crystal	system	method	remark	energy cost of releasing the etch product from the surface into the gas phase [eV]
CuCl<sub>2</sub> (001)	reaction Cu(CH3)* + Cl* → Cu vacancy + CuCl(CH3)(g) at a top Cu atom (originally bonded to 4 Cl), in-plane supercell area: 1.67 nm2	RPBE//r2SCAN+rVV10	not checked against measurements; a lower magnetic state may exist; a state may be metastable; an electron also moves, which the equation doesn't show; its electronic state is in doubt	1.36
amorphous-state GaF<sub>3</sub>	reaction GaCl* + 2 F* → Ga vacancy + GaF2Cl(g) at a top Ga atom (originally bonded to 5 F), in-plane supercell area: 1.39 nm2	r2SCAN+rVV10	not checked against measurements; one site of one small amorphous model	3.04
LiF (100)	reaction LiH* → Li vacancy + LiH(g) at a top Li atom (originally bonded to 5 F), in-plane supercell area: 1.18 nm2	r2SCAN+rVV10	not checked against measurements	3.63
MnCl<sub>2</sub> (10-14)	reaction Mn(acac)* + Cl* → Mn vacancy + MnCl(acac)(g) at a top Mn atom (originally bonded to 5 Cl), in-plane supercell area: 1.58 nm2	rev-vdW-DF2//r2SCAN+rVV10	not checked against measurements	1.97
fluorinated monoclinic HfO2(-111), with 18.3 F per nm²	reaction Hf(Me2amd)2* + 2 F* → Hf vacancy + HfF2(Me2amd)2(g) (Me2amd = N,N'-dimethylacetamidinate) at a top Hf atom (originally bonded to already come out onto the surface, 6.3 Å from its site, and has 6 F), in a rebuilt form of the surface, 1.31 nm² cell	rev-vdW-DF2//r2SCAN+rVV10	not checked against measurements; includes a rearrangement of the surface; the surface has many rebuilt forms, and lower ones may exist; the surface is metastable, as it has a lower form	3.41
surface-fluorinated wurtzite ZnO(10-10), θ(F) = 11.9 nm⁻²	reaction Zn(CF3COO)2* → Zn vacancy + Zn(CF3COO)2(g) at a top Zn atom (originally bonded to 4 F and 1 O), in-plane supercell area: 1.34 nm2	HSE06-D3(BJ)//r2SCAN+rVV10	not checked against measurements; the surface is metastable, as it has a lower form	3.18
fluorinated monoclinic HfO2(-111), with 18.3 F per nm²	reaction Hf(HCOO)* + 3 F* → Hf vacancy + HfF3(HCOO)(g) at a top Hf atom (originally bonded to already come out onto the surface, 6.3 Å from its site, and has 6 F), in a rebuilt form of the surface, 1.31 nm² cell	r2SCAN+rVV10	not checked against measurements; the surface has many rebuilt forms, and lower ones may exist; the surface is metastable, as it has a lower form	3.11
LaCl<sub>3</sub> (10-10)	reaction La(CH3COO)* + 2 Cl* → La vacancy + LaCl2(CH3COO)(g) at a top La atom (originally bonded to 8 Cl), in-plane supercell area: 1.96 nm2	r2SCAN+rVV10	not checked against measurements	5.03
α-AlF3(01-12) with one added AlF3 unit	reaction Al(NMe3)2* + 3 F* → AlF3(NMe3)2(g) at the added Al atom (originally bonded to 5 F), 1.92 nm² cell	HSE06-D3(BJ)//r2SCAN+rVV10	not checked against measurements; a state may be metastable	2.36
β-ZrF<sub>4</sub>(100) slab with one ZrF<sub>4</sub> unit added	reaction Zr(C2H5)2* + 2 F* → ZrF2(C2H5)2(g) at the added Zr atom (originally bonded to 6 F), in-plane supercell area: 1.54 nm2	ωB97M-V//r2SCAN+rVV10	not checked against measurements	2.62
HfF<sub>4</sub> (100)	reaction Hf(CF3COO)* + 3 F* → Hf vacancy + HfF3(CF3COO)(g) at a top Hf atom (originally bonded to 6 F), in-plane supercell area: 1.52 nm2	rev-vdW-DF2//r2SCAN+rVV10	not checked against measurements	3.02
CaF2(111)	reaction Ca* + 2 F* → Ca vacancy + CaF2(g) at a top Ca atom (originally bonded to 7 F), 1.52 nm² cell	r2SCAN+rVV10	not checked against measurements	6.55
bare β-Ga2O3(010)	reaction GaCl3(NH3)* + 3 H* (on O) → Ga vacancy holding 3 H + GaCl3(NH3)(g) at a top Ga atom (originally bonded to 3 O), 1.37 nm² cell	RPBE//r2SCAN+rVV10	not checked against measurements; a state may be metastable; the surface is metastable, as it has a lower form	1.23
amorphous-state HfOF<sub>2</sub>	reaction HfCl* + 3 F* → Hf vacancy + HfF3Cl(g) at a top Hf atom (originally bonded to 6 F), in-plane supercell area: 1.39 nm2	ωB97M-V//r2SCAN+rVV10	not checked against measurements; one site of one small amorphous model	2.99
amorphous-phase Al<sub>2</sub>O<sub>3</sub>, θ(F) = 7.2 nm⁻²	reaction Al(acac)* + 2 F* → Al vacancy + AlF2(acac)(g) at a top Al atom (originally bonded to 2 O and 2 F), in-plane supercell area: 1.11 nm2	HSE06-D3(BJ)//r2SCAN+rVV10	not checked against measurements; one patch of a glass that a learned potential made; the surface is metastable, as it has a lower form	2.78
NiCl<sub>2</sub> (10-14)	reaction Ni(DME)* + 2 Cl* → Ni vacancy + NiCl2(DME)(g) (DME = 1,2-dimethoxyethane) at a top Ni atom (originally bonded to 5 Cl), in-plane supercell area: 1.44 nm2	r2SCAN+rVV10	not checked against measurements	3.19
InF<sub>3</sub> (01-12)	reaction In(HCOO)3* → In vacancy + In(HCOO)3(g) at a top In atom (originally bonded to 6 F), in-plane supercell area: 1.17 nm2	HSE06-D3(BJ)//r2SCAN+rVV10	not checked against measurements; a state may be metastable	4.11
LaF<sub>3</sub> (0001)	reaction La(OCH3)* + 2 F* → La vacancy + LaF2(OCH3)(g) at a top La atom (originally bonded to 9 F), in-plane supercell area: 1.33 nm2	RPBE//r2SCAN+rVV10	not checked against measurements	2.91
MgCl2(10-14)	reaction Mg(OiPr)* + Cl* → Mg vacancy + MgCl(OiPr)(g) at a top Mg atom (originally bonded to 5 Cl), 1.56 nm² cell	HSE06-D3(BJ)//r2SCAN+rVV10	not checked against measurements	3.96
fluorinated monoclinic ZrO2(-111), with 18.0 F per nm²	reaction Zr(NH3)* + 4 F* → Zr vacancy + ZrF4(NH3)(g) at a top Zr atom (originally bonded to already come out onto the surface, 6.4 Å from its site, and has 6 F), in a rebuilt form of the surface, 1.33 nm² cell	RPBE//r2SCAN+rVV10	not checked against measurements; includes a rearrangement of the surface; the surface has many rebuilt forms, and lower ones may exist; the surface is metastable, as it has a lower form	-0.21
SnF<sub>4</sub> (001)	reaction Sn(SCH3)3* + F* → Sn vacancy + SnF(SCH3)3(g) at a top Sn atom (originally bonded to 6 F), in-plane supercell area: 1.65 nm2	rev-vdW-DF2//r2SCAN+rVV10	not checked against measurements; a state may be metastable	3.03
amorphous AlOF	reaction Al(OCH3)3* → Al vacancy + Al(OCH3)3(g) at a top Al atom (originally bonded to 4 F and 2 O), in a rebuilt form of the surface, 1.39 nm² cell	r2SCAN+rVV10	not checked against measurements; one site of one small amorphous model	6.55
CoCl<sub>2</sub> (10-14)	reaction Co(OCH3)2* → Co vacancy + Co(OCH3)2(g) at a top Co atom (originally bonded to 5 Cl), in-plane supercell area: 1.49 nm2	ωB97M-V//r2SCAN+rVV10	not checked against measurements	3.96
β-PbF2(111)	reaction Pb* + 2 F* → Pb vacancy + PbF2(g) at a top Pb atom (originally bonded to 7 F), 1.35 nm² cell	HSE06-D3(BJ)//r2SCAN+rVV10	not checked against measurements; the vacancy's form may be peculiar to r2SCAN+rVV10	3.24